{"formula": "LaCoPdP₂(110) surface", "sg": "#129", "case": "4.1 Å film", "xc": "LDA", "mean density of states in a window of roughly ±0.2 eV centred on E_F [states/eV per atom]": 0.492}
{"formula": "Zr2Co2Sn", "case": "(100) film, about 11 Å thick (on the ordered crystal's own axes)", "xc": "SOGGA", "mean density of states in a window of roughly ±0.2 eV centred on E_F [states/eV per atom]": 0.732}
{"formula": "TaRh₂Zn(100) surface", "sg": "#139", "case": "6.1 Å film", "xc": "r2SCAN", "mean density of states in a window of roughly ±0.2 eV centred on E_F [states/eV per atom]": 0.978}
{"formula": "NiAuSn₂(001) surface", "sg": "#59", "case": "9.0 Å film", "xc": "r2SCAN+rVV10", "mean density of states in a window of roughly ±0.2 eV centred on E_F [states/eV per atom]": 0.569}
{"formula": "Y₄ZnGa₃(010) surface", "sg": "#44", "case": "10.7 Å film", "xc": "PBEsol", "mean density of states in a window of roughly ±0.2 eV centred on E_F [states/eV per atom]": 1.052}
{"formula": "TaNi4Al5", "sg": "P4/mmm", "case": "(110) surface, 8.0 Å film", "xc": "r2SCAN", "remark": "doubtful", "mean density of states in a window of roughly ±0.2 eV centred on E_F [states/eV per atom]": 0.582}
{"formula": "NbNi₈", "case": "(100) thin film, about 11 Å thick ({110} on the underlying cubic axes), with Pd for the outermost Ni", "xc": "HSEsol", "mean density of states in a window of roughly ±0.2 eV centred on E_F [states/eV per atom]": 0.272, "spin polarisation in the vicinity of the Fermi level [%]": -25.72, "maximum spin magnetic moment on a single atom [μB]": 0.816}
{"formula": "CaAuInGa", "sg": "#36", "xc": "r2SCAN", "mean density of states in a window of roughly ±0.2 eV centred on E_F [states/eV per atom]": 0.304}
{"formula": "VRh8", "sg": "I4/mmm", "xc": "r2SCAN+SOC", "mean density of states in a window of roughly ±0.2 eV centred on E_F [states/eV per atom]": 1.035}
{"formula": "Ir₂In₃(0001) surface", "sg": "#164", "case": "11.0 Å film", "xc": "r2SCAN+SOC", "mean density of states in a window of roughly ±0.2 eV centred on E_F [states/eV per atom]": 0.550}
{"formula": "Mo₂RhNi(110) surface", "sg": "#47", "case": "4.4 Å film", "xc": "HSE06", "mean density of states in a window of roughly ±0.2 eV centred on E_F [states/eV per atom]": 0.594}
{"formula": "Ta₂TiSiC₄", "sg": "#156", "xc": "r2SCAN", "mean density of states in a window of roughly ±0.2 eV centred on E_F [states/eV per atom]": 0.424}